First-principles data

formula, space group, system, functional, remark, magnetic moment [μB per atom]
ClOV, Pmmn, "atomically thin sheet, 1 monolayer", HSE06, -, 0.67
F4OV2, C2/c, -, r²SCAN+rVV10, -, 0.57
Cs2F6KNi, Fm-3m, -, PBEsol, -, 0.10
AsFeO4, Pmn21, -, HSE06, not the ground state, 0.83
CoFe5Rh2, I4/mmm, -, PBEsol, -, 2.23
MgMnP (100), P4/nmm, 3.7 Å thick, r²SCAN+SOC, -, 1.33
MnNiZn6, P4/mmm, -, OFR2, -, 0.37
CoEuO3, Pnma, -, HLE17, -, 1.60